- HfF4(100), reaction Hf(NMe2)2* + 2 F* → Hf vacancy + HfF2(NMe2)2(g) at a top Hf atom (originally bonded to 6 F), 1.52 nm² supercell: rev-vdW-DF2//r2SCAN+rVV10 (remark: not checked against measurements; a state may be metastable) desorption energy of the etch product 3.15 eV
- surface-chlorinated monoclinic HfO2(-111) (Cl coverage: 9.2 atoms/nm²), reaction Hf(CH3)2* + 2 Cl* → Hf vacancy + HfCl2(CH3)2(g) at a top Hf atom (originally bonded to 4 O and 3 Cl), 1.31 nm² supercell: ωB97M-V//r2SCAN+rVV10 (remark: not checked against measurements; includes the strain of a crowded layer; may include a rearrangement of the surface) desorption energy of the etch product 1.84 eV
- α-AlF3(01-12) (CN = 5 site), reaction AlH2* + F* → Al vacancy + AlH2F(g) at a top Al atom (originally bonded to 5 F), 1.92 nm² supercell: RPBE//r2SCAN+rVV10 (remark: not checked against measurements) desorption energy of the etch product 2.61 eV
- fluorinated α-Al2O3(0001), with 15.3 F per nm², reaction Al(C2H5)* + 2 F* → Al vacancy + AlF2(C2H5)(g) at a top Al atom (originally bonded to 3 O and 3 F), 1.37 nm² cell: HSE06-D3(BJ)//r2SCAN+rVV10 (remark: not checked against measurements) desorption energy of the etch product 3.30 eV